DFT results

La4AuTe2Se in P2/m by r²SCAN+rVV10 → electrons per atom (filled shells, Te 5s) 1.6, band centre from the Fermi level (filled shells, Te 5s) -11.91 eV, electrons per atom (filled shells, Te 5p) 4.4, band centre from the Fermi level (filled shells, Te 5p) -3.59 eV, electrons per atom (filled shells, Se 4p) 4.5, band centre from the Fermi level (filled shells, Se 4p) -4.16 eV
LaHP2O7·3H2O in Aea2 by r²SCAN+rVV10 → mean Bader charge (La) 2.34 e, mean Bader charge (H) 0.64 e, mean Bader charge (P) 3.87 e, mean Bader charge (O) -1.45 e
SrCaSi in F-43m by r2SCAN → mean electron effective mass 0.60 m_e
C12H18N4O6U in P-1 by r²SCAN+rVV10 → electrons per atom (filled shells, U 5f) 2.5, band centre from the valence band top (filled shells, U 5f) -2.12 eV, electrons per atom (filled shells, C 2p) 2.7, band centre from the valence band top (filled shells, C 2p) -4.85 eV, electrons per atom (filled shells, O 2p) 4.5, band centre from the valence band top (filled shells, O 2p) -3.02 eV
K2HgTeSe in P2_1/m by HSE06 → theoretical band gap 1.6 eV
CsF5 in P6_3/mmc by r2SCAN → mean electron effective mass 4.60 m_e
Pd2AgAu in I4/mmm by r2SCAN → mean Bader charge (Pd) -0.02 e, mean Bader charge (Ag) 0.23 e, mean Bader charge (Au) -0.18 e
C8H34Al2N6O16P4 in P-1 by r²SCAN+rVV10 → electron mass (at 21° from c) 0.97 m_e, electron mass (at 18° from b) 1.1 m_e, electron mass (at 19° from the normal to the bc plane) 2.5 m_e